Simulation summary

Compound & Case & Functional & Remark & Result \\
\hline
bare RuAl(110) & surface Ru atom (bonded to H, 6 Al and 4 Ru, and to C of the adsorbate; level with the adsorbate-free surface's top heavy atom; one of 2 alike) beside intact adsorbed CoCp2, coverage 1.00 per nm² & PBEsol ΔSCF on r2SCAN+rVV10 geometries & its lab check passed, but had no case like this; partly dissociated, with a bond stretched by over 18%; its calibration, in a metal, may not carry over; at best metastable, as a reacted form is lower & Fermi-referenced Ru 3d5/2 XPS binding energy calibrated to a single measured peak 278.96 eV \\
bare Ru(0001) surface & surface Ru atom (bonded to 9 Ru, and to Cl of the adsorbate; level with the adsorbate-free surface's top heavy atom; one of 3 alike) beside reacted BCl3 (split into BCl2 (on Ru) and Cl (on Ru)), coverage 0.99 per nm² & r2SCAN ΔSCF on r2SCAN+rVV10 geometries & its lab check passed, but had no case like this; other products may be lower & Fermi-referenced Ru 3d5/2 XPS binding energy calibrated to a single measured peak 279.74 eV; E_B(Ru 3d5/2) − E_B(substrate Ru 3d5/2) -0.25 eV; initial-state Ru 3d5/2 chemical shift referenced to the substrate signal -0.20 eV; final-state relaxation term in BE(Ru 3d5/2) − BE(substrate Ru 3d5/2) -0.05 eV \\
Ir(111), with a quarter layer of O in fcc hollows (2×2) & Ru atom (bonded to H and 10 C) of intact adsorbed RuCp2, coverage 0.98 per nm² & r2SCAN ΔSCF on r2SCAN+rVV10 geometries & its lab check passed, but had no case like this; partly dissociated, with a bond stretched by over 18%; its calibration, in a metal, may not carry over; less sure for a transition metal in a compound & Fermi-referenced Ru 3d5/2 XPS binding energy calibrated to a single measured peak 280.80 eV \\